Calculated properties

[r²SCAN] Al3Se2S2 (C2/m): formation energy = -0.90 eV per atom
[HSEsol] CuMg2InS4 (Pmn21) (remark: without LO-TO splitting): highest zone-center phonon frequency = 365 cm⁻¹
[phonons alone in PBEsol, at 300 K] BaMg2Sn2 (P4/nmm): mean free path of electrons at 300 K = 8.6 nm
[HSE] NdCdAsO (P4/nmm) (remark: 4f levels left out): theoretical least direct gap = 1.75 eV
[Boltzmann equation in r2SCAN+U] K2NaMnO4 (Fddd): mean width of the phonons, as a share of their frequency, at 300 K by the Boltzmann equation in r2SCAN+U = 19.99 %
[r2SCAN+U] LuWO4 (P-1): volume = 12.4 Å³ per atom
[the Bethe-Salpeter equation for an X-ray absorption spectrum (on r2SCAN's bands)] LiTaO2 (P63/mmc): cross-section at the first peak of the O K edge by the Bethe-Salpeter equation = 2.57 Mb
[r²SCAN] Sc2TeS2 (Immm): volume = 25.2 Å³ per atom
[r²SCAN] Sc5SiTe5 (C2/m), (010) surface: work function = 4.05 eV
[r²SCAN] LiSc4Al3 (R-3m): formation energy = -0.37 eV per atom
[r2SCAN+U] ZnCrP2O7 (P21/c) (remark: the magnetic order is undecided): net magnetic moment = 0.00 μB per atom
[r²SCAN] ordered SrSe0.5S0.5 (R-3m): lattice thermal conductivity in its best direction at 300 K by the Boltzmann equation in r2SCAN = 7.29 W/(m K)
[HSE] Tl2Ag2HfTe4 (C2/m): volume = 30.1 Å³ per atom
[r²SCAN] Tb2Rh4Ga3 (Cmce): formation energy = -0.92 eV per atom
[r2SCAN+rVV10] Nb3P2 (Pnma): spin polarisation of the current, negative for the minority spin = 0.00 %, root-mean-square Fermi velocity = 3.28 10⁵ m/s, lowest plasma frequency of any direction = 2.98 eV, resistivity times mean free path = 19.3 10⁻¹⁶ Ω m², resistivity times mean free path, along the best axis = 18.2 10⁻¹⁶ Ω m², resistivity times mean free path, along the worst axis = 20.6 10⁻¹⁶ Ω m²
[Boltzmann equation in r2SCAN] CaSnO3 (R-3): share of the lattice thermal conductivity that is tunnelling between modes at 300 K by the Boltzmann equation in r2SCAN = 2.30 %, ratio of the lattice thermal conductivity in r2SCAN at 300 K in the best direction to that in the worst = 1.45, lattice thermal conductivity in r2SCAN at 300 K in the worst direction = 9.51 W/(m K), mean width of the phonons, as a share of their frequency, in r2SCAN at 300 K = 1.5 %, mean lattice thermal conductivity at 300 K by the Boltzmann equation in r2SCAN = 12.39 W/(m K) [lab value: CaSnO3 (Pnma): thermal conductivity = 0.03 W/(cm K) (337.4 K, specimen density 5.08 g/cm3, 0.57% water absorption, second run)]
[r2SCAN+U, harmonic] olivine LiScGeO4, element: Li: root-mean-square displacement of Li along one axis at 298 K by r2SCAN+U = 0.171 Å
[r²SCAN] NaBC4N4 (Fd-3m): static dielectric constant = 2.7
[r²SCAN] ThPt2(112) (I4/mmm): surface energy = 1.40 J/m²
[r2SCAN+rVV10] GeSb4S4 (P-3m1): formation energy = -0.15 eV per atom
[perturbation theory (r2SCAN)] Tl2Cu2HfS4 (C2/m): electronic permittivity, as AMSET was given it = 9.7
[r²SCAN] 24R-SiC (R3m): lattice thermal conductivity in its best direction at 300 K by the Boltzmann equation in r2SCAN = 412.28 W/(m K)
[r2SCAN+rVV10] Tc2N (P63/mmc): shear modulus = 185 GPa, Young's modulus = 478 GPa
[r²SCAN] Au6Zn8Sn (R-3): volume = 17.9 Å³ per atom